Computed values

WTi3N4 (Cmm2) by HSE06 -> computed electronic band gap 0.00 eV